Simulation summary

Within PBE+D4, a neutral Se-on-Te antisite defect (SeTe) in Cd2SeTe in P3m1 (36-atom host supercell) is found to have a calculated gap between filled and empty levels of 0.195 eV.

Within r²SCAN+rVV10, a Bi atom occupying a Mo lattice site (BiMo) in 2H-molybdenum diselenide in P63/mmc (site fraction 1/8) is found to have a calculated gap between filled and empty levels of 0.000 eV.

A Ga atom occupying a C lattice site (GaC) (2-fold site) in rhombohedral boron carbide (site fraction 1/12) was studied in HSE06 hybrid DFT, where its calculated gap between filled and empty levels equals 0.000 eV.

A Nb atom occupying a Hf lattice site (NbHf) (next to 6 S) in Hf2S3Se in P3m1 (-1.5% biaxial strain in the (0001) plane, 1/8 doping) was studied in PBE+D3(BJ) (remark: doubtful: the moment doesn't fit the electron count, so bands are partly filled on this k-mesh), where its calculated gap between filled and empty levels equals 0.000 eV.

A neutral Pd-on-Cu antisite defect (PdCu) in Cu2PdO4 in C2/c (28-atom host supercell) was studied in DFT (PBEsol), where its calculated gap between filled and empty levels equals 0.000 eV.

Within DFT (PBEsol), a Ge atom occupying an As lattice site (GeAs) in CuAu-ordered Ga2AsSb (site fraction 1/8) is found to have a calculated gap between filled and empty levels of 0.000 eV.

As substituting for Si (site 2 of 2) in R8 Si in R-3 (1 in 32) was studied in mBJ, where its calculated gap between filled and empty levels equals 0.000 eV.

Within r²SCANh, a neutral Ga-on-As antisite defect (GaAs) (site 2 of 6) in Al2GaIn3As6 in P3m1 (36-atom host supercell) (remark: doubtful: the moment doesn't fit the electron count, so bands are partly filled on this k-mesh) is found to have a calculated gap between filled and empty levels of 0.000 eV, a net spin moment of the cell of 1 μB and a largest spin moment on one atom of 0.158 μB.